DFT results

Compound; Symmetry; Functional; Remark; Formation enthalpy [eV atom⁻¹]
Fe4Pt3; I4/mmm, No. 139; MACE-MPA-0 (machine-learned potential); -; -0.18
Ni3Si2Ti; C2/m, No. 12; HSE06; -; -0.63
Al2GaTe3; C2/m, No. 12; r²SCAN-L; doubtful: it includes the strain energy of another functional's geometry; -0.47
Ge4SSeTe2; P4/mmm; SevenNet-l3i5 (machine-learned potential); -; -0.09
Co2FeHf3; P4/mmm, No. 123; PET-OMat-S (machine-learned potential); -; -0.38
Pb2S3Sn; I4/mmm, No. 139; LDA; doubtful: it includes the strain energy of another functional's geometry; -0.54
Ge2TiW2; P4/mbm, No. 127; PBEsol; -; -0.02
Co3Mn5Nb3Zn; P3m1, No. 156; LDA; doubtful: it includes the strain energy of another functional's geometry; -0.20
Au2In4Pb; I4mm; PBEsol; -; -0.07
GeN2Ti4; Cmcm, No. 63; PBEsol; -; -1.45
CHf4N3; Cmmm, No. 65; HSE06; doubtful: it includes the strain energy of another functional's geometry; -1.75
GeHfSi2W2; Amm2, No. 38; TM; doubtful: it includes the strain energy of another functional's geometry; -0.07
AgS2Sc; P3m1, No. 156; RPA@r²SCAN; -; -1.47
TaMnPt2; I4/mmm; PBEsol; -; -0.58
NiSi5TaTi; P4/mmm, No. 123; PBEsol; -; -0.25
B2Co3In2; Cmmm, No. 65; PBEsol; -; -0.07
AgBaZn6; P4/mmm, No. 123; PET-OMAD-S (machine-learned potential); -; -0.07
GaAl5P5Sb; P3m1; MS1; -; -0.58
Au2Rh6Ta; Immm, No. 71; SOGGA; -; -0.17
WMo2S2Se4; Cm; HSE06+D3(BJ); doubtful: it includes the strain energy of another functional's geometry; -0.81
RbSb2TlZn2; P-3m1, No. 164; PBEsol; -; -0.17
Co2Cu3Pt2; C2/m, No. 12; vdW-DF; doubtful: it includes the strain energy of another functional's geometry; 0.03
CoCu2Sb8; P-1, No. 2; HSE06; doubtful: it includes the strain energy of another functional's geometry; 0.10
CaF6LiLu; P3, No. 143; PBEsol; -; -3.77